According to DD-PBE0 on HSE06 geometries, a substitutional N impurity at the O site neighboring a substitutional Ga impurity at the Zr site in m-zirconia (charge +3, spin 1/2, on the O site with 3 Zr at a mean 2.09 Å, about C1 symmetry, nucleus: Zr with 7 O at 2.07 to 2.31 Å, 3.26 Å from the atom with the most spin) (remark: the isotropic part is numerically unsure by about 3 MHz; the isotropic part lacks core polarization) has an isotropic ⁹¹Zr hyperfine coupling a of -17.4 MHz.

According to DD-PBE0 on HSE06 geometries, a substitutional W impurity at the Hf site in HZO [Pc] (polar orthorhombic phase, Hf and Zr in alternate (001) planes, charge +1, spin 1/2, about C1 symmetry, nucleus: Zr with 7 O at 2.02 to 2.27 Å, 3.42 Å from the atom with the most spin) (remark: hardly checked against measurements for such a metal; the isotropic part is numerically unsure by about 3 MHz; the isotropic part lacks core polarization) has an isotropic ⁹¹Zr hyperfine coupling a of -7.05 MHz.